Computed values

| Formula | Theory | Remark | Dopant supersaturation [eV] |
|---|---|---|---|
| CuGaSe2, doped with 10^19 cm⁻³ Li, grown at 950 °C with anion share 1 and copper share 1 | VASP (PBEsol) | - | -0.736 |
| solid solution of 45 mol% InP in GaP, Be-doped at a level of 10^18.27 cm⁻³, grown under hydrogen (10^−1 bar, 1000 °C, anion share 0.55) and thermally annealed at 475 °C | HSE (33% exact exchange) defect and phase energies in mass action | - | -0.163 |
| zinc-doped GaAs with a dopant concentration of 10^20.21 cm⁻³, annealed at 475 °C after growth at 1000 °C, an anion share of 0.73 and a hydrogen partial pressure of 10^−1 bar | HSE (33% exact exchange) defect and phase energies in mass action | - | -0.0672 |
| niobium-doped WS2 with a dopant concentration of 10^20.56 cm⁻³, annealed at 550 °C after growth at 900 °C, an anion share of 1 and a hydrogen partial pressure of 10^−4 bar | VASP (PBEsol) | hydrogen from H2 or its compound with the anion, whichever gives it the lower chemical potential | -0.120 |